When the reaction W-O + HF → W-F + H-O of one molecule with one W-O bond in non-crystalline WO3 (pre-reaction complex at a representative 1.93 Å W–O bond, attacked W coordinated by 6 O, leaving O by 2 W at 109° to that bond) is calculated with r2SCAN+rVV10 (remark: a learned potential made the glass; its cells are open ones, with large voids), the atoms-in-molecules (AIM) charge on the W undergoing attack is 3.08 e, the net Bader charge on the departing O is -1.04 e, the partial charge (Bader) on the molecule's F is -0.78 e and the AIM charge on the hydrogen atom being transferred is 0.76 e.